Calculated properties

Calculations on a nitrogen atom occupying a carbon lattice site (NC) in tetragonal LaC₂ (site fraction 1/16) with GGA-PBE yield a density of states within about 0.4 eV of the Fermi level of 0.350 states/eV per atom.
Calculations on an iron atom occupying a chromium lattice site (FeCr) in TiCrN₂ (No. 123) (site fraction 1/8) with PET-OMat-S (machine-learned potential) yield a substitution energy of 0.91 eV.
Calculations on the (110) surface of Si3C2Ge (C2221) (9.1 Å film) with GGA-PBE yield an ionization potential of 4.72 eV.
With DFT-LDA, we obtain for the neutral bromine self-interstitial (Brᵢ) in RbBr (No. 123) (32-atom supercell at +1% (001) epitaxial strain) a net spin moment of the cell of 1 μB and a largest spin moment on one atom of 0.305 μB.